Calculations on WSTe [P3̄m1, #164] with hybrid DFT (HSE06) yield a DOS near E_F (about ±0.2 eV) of 0.265 states/eV per atom.
Calculations on Hf₂Zr₂CN [Cmmm, #65] with r2SCAN+SOC yield a DOS near E_F (about ±0.2 eV) of 0.474 states/eV per atom.